DFT results

crystal & symmetry & system & functional & remark & result \\
\hline
CaInGe & P63/mmc & neutral In vacancy, 36-atom cell, from the pure elements & DFT-PBEsol & - & defect formation energy 0.54 eV \\
lithium niobate-type MgTiO$_3$ & - & tungsten dopant on a magnesium site (WMg), 1 in every 8 substituted & DFT (LDA) & doubtful: it includes the strain energy of another functional's geometry & substitution energy 4.98 eV \\
tetragonal Y$_3$CuAg$_2$ & P4/mmm & - & r2SCAN+D3(BJ) & - & calculated band gap 0.00 eV \\
V6CrGa & Pm-3 & - & DFT-PBEsol & - & energy of formation -0.14 eV/atom \\